amorphous InGaZnO4 (cooled at 270 K/ps), Ga atom (bonded to 4 O; 3.93 Å from the defect) at an O vacancy holding two H (charge 0; as two H on metals; the missing O was bonded to 1 In, 1 Ga and 2 Zn; nearest metals Ga at 1.8 Å, Zn at 2.0 Å, In at 2.2 Å, Zn at 2.3 Å and In at 3.6 Å) by LAK on r²SCAN geometries (remark: such values missed their lab check; a learned potential made the glass) → quadrupole coupling C_Q of ⁷¹Ga -16.7 MHz